Computed values

Crystal, Symmetry, Case, Functional, Surface energy σ [J/m2]
InSb2Se3S3, P-3m1, (11-21) slab, r2SCAN+rVV10, 0.40